| Crystal | Space group | System | Method | Remark | Result |
|---|---|---|---|---|---|
| uncovered (110) face of tungsten | - | N atom (in C12H30MoN4; bonded to 2 C and Mo, and to W of the surface) of reacted Mo(NtBu)2(NMe2)2 (split into C10H24MoN3 (on W) and C2H6N (on W)), at a coverage of 0.67/nm² | r²SCAN on r²SCAN+rVV10 geometries | other products may be lower | Bader effective charge of nitrogen in the ground state -1.21 e; QTAIM charge of N in the presence of the core hole, including the hole's charge -1.19 e; ΔN_Bader of the adsorbate (core-hole state minus ground state, overestimates charge transfer) 0.64 |
| a-Ga₂O₃ | - | Ga atom (bonded to 4 O; 3.67 Å from the defect) at interstitial H (charge +1; as a hydroxyl; nearest metals Ga at 2.3 Å, Ga at 2.6 Å, Ga at 2.7 Å, Ga at 2.7 Å and Ga at 2.9 Å) | HSE06 on r²SCAN geometries | such values missed their lab check; a learned potential made the glass; the sign means little, as η is near 1 | ⁷¹Ga quadrupole coupling C_Q (eQV_zz/h) -21.1 MHz |
| hexagonal La2O3 | P-3m1 | Zr on La's site next to interstitial H, charge 0, on the O site with 4 La at 2.37 to 2.45 Å, atom: O with 4 La at 2.31 to 2.58 Å and 3 O at 2.85 to 2.88 Å, part of the defect | PBEsol ΔSCF on r²SCAN geometries | such values missed their lab check | O 1s core-level binding energy shift relative to the average over O sites in the perfect crystal -0.15 eV |
| (101) face of α-cristobalite (SiO₂) bearing 4.9 single silanols (≡Si–OH) per square nanometre | - | reaction Ta-O-H* + SiH3(NiPr2) → Ta-O-SiH3* + HNiPr2 (next cycle's ligand exchange; following O-H* + TaCl5 → O-TaCl4* + HCl and then O-TaCl4* + H2O → O-TaCl3(OH)* + HCl and then O-TaCl3(OH)* + H2O → O-TaCl2(OH)2* + HCl and then O-TaCl2(OH)2* + H2O → O-TaCl(OH)3* + HCl and then O-TaCl(OH)3* + H2O → O-Ta(OH)4* + HCl; the grafted Ta is bonded to one O and one OH of the surface), computational cell spanning 1.63 nm^2 | HSE06-D3(BJ)//r²SCAN+rVV10 with a ωB97M-V cluster correction | r2SCAN+rVV10 missed its lab check on barriers; a barrierless path may exist; a higher saddle may lie on the way; the saddle covers only a later part of the step | energy barrier from the path's initial state 0.00 eV; energy of the activated complex with the isolated reactants taken as zero -1.03 eV; overall kinetic barrier (largest E_later − E_earlier over all pairs of states, counting desorption) 0.55 eV |
| F on O's site in amorphous Ga-Zn oxide (Ga:Zn = 1:5) | - | at an O site originally bonded to Ga at 1.80 Å, Ga at 1.82 Å, Zn at 1.96 Å, Fermi level at the conduction band minimum, against ½F2 and ½O2 | HISS | a learned potential made the glass; not checked against measurements; one site in one model; includes a lasting rearrangement of the glass | formation energy of the defect in the +1 charge state -0.27 eV |
| the reaction SiBrI* → SiI* + Br* on Si-terminated Mo5Si3(110) | - | - | r²SCAN+rVV10//rev-vdW-DF2 | not checked against measurements | reaction energy at infinite separation of the adsorbed species -0.55 eV |
| isolated W adatom on Zr(0001) | - | - | PBEsol | the same calculation in r2SCAN+rVV10 missed its lab check on barriers; functionals disagree on its spin | E_a for hopping along the fast-diffusion direction 0.382 eV; surface exchange barrier 0.321 eV |
| amorphous In-Zn oxide (In:Zn = 5:1) | - | Zn atom (bonded to 5 O; to 4 O without the defect; 3.92 Å from the defect) at an O vacancy (charge +2; the missing O was bonded to 4 In; nearest metals In at 2.0 Å, In at 2.5 Å, In at 2.9 Å, In at 3.0 Å and Zn at 3.2 Å) | LAK on r²SCAN geometries | such values missed their lab check; a learned potential made the glass; includes a lasting rearrangement of the glass | nuclear quadrupole coupling constant C_Q of ⁶⁷Zn -15.0 MHz |